First-principles data

rhombohedral VS₂H (No. 160) (with the lattice vectors of NbS₂H) was studied in rVV10, where its bulk modulus equals 27 GPa. Within N12, trigonal Hf₄Se₇Te (No. 156) is found to have a density of states within about 0.4 eV of the Fermi energy of 0.189 states/eV per atom.